At the r²SCAN+U+rVV10 shifted to the HSE06 gap level, monoclinic TiLiI4 (P2/m, #10) shows a RI at 589 nm (33° from the c axis) of 2.29, a refractive index n along [010] at λ = 589 nm of 2.40 and a refractive index at 589 nm in a direction 33° from the a axis of 2.60. According to DFT-r2SCAN, tetragonal AuAgCu2 (P4/mmm, #123) has an unscreened plasma energy of the conduction electrons of 8.21 eV, a plasmonic quality factor −ε1/ε2 at 633 nm of 2.2, a percentage of solar radiation absorbed by an opaque slab of 19 %, a fraction of daylight transmitted by a 10-nm-thick film of 46 %, a width of the photon-energy range with hyperbolic dispersion of 0.00 eV and an interband ε2 averaged over 800–2500 nm of 13. At the DFT-r2SCAN level, monoclinic ZnCu11 (P2/m, #10) shows an enthalpy of formation of -0.02 eV/atom. At the DFT-r2SCAN level, NdPdSn (Pnma) shows a n(Nd 5d) per atom summed over filled states of 2.1, an occupied Nd 5d band center relative to the Fermi level of -2.12 eV, a n(Pd 4d) per atom summed over filled states of 9.3, an occupied Pd 4d band center relative to the Fermi level of -3.12 eV, a n(Sn 5s) per atom summed over filled states of 1.4 and an occupied Sn 5s band center relative to the Fermi level of -7.55 eV. At the r²SCAN+U level, Ruddlesden–Popper Fe2Tb2SrO7 shows an electron density-of-states effective mass of 7.9 mₑ, a NC (300 K) of 5.6e+20 per cm³, an energy distance to the next-lowest conduction band with the same spin orientation of 0.00 eV, an effective mass (holes) of 1.4 mₑ, a hole density-of-states effective mass of 5.4 mₑ and a hole effective density of states (Nv) at 300 K of 3.2e+20 per cm³. According to r²SCAN+rVV10, triclinic C4H6AuClN2 (P-1, #2) has a hole effective mass at 2° from [10−1] of 0.53 mₑ, a mh* (10° from b*) of 7.8 mₑ and a hole effective mass at 11° from [111] of 17 mₑ. At the r²SCAN+U level, orthorhombic VMg2SrF8 (Cmmm, #65) shows an average atomic basin volume of strontium from Bader analysis of 16.1 Å3, an average atomic basin volume of magnesium from Bader analysis of 4.7 Å3, an average atomic basin volume of vanadium from Bader analysis of 10.5 Å3 and an average atomic basin volume of fluorine from Bader analysis of 15.3 Å3. At the DFT-r2SCAN level, orthorhombic Pd5RhCa6 (Cmmm, #65) shows an ε2^inter(3 eV) of 4.9 and an ε2^inter(5 eV) of 3.2.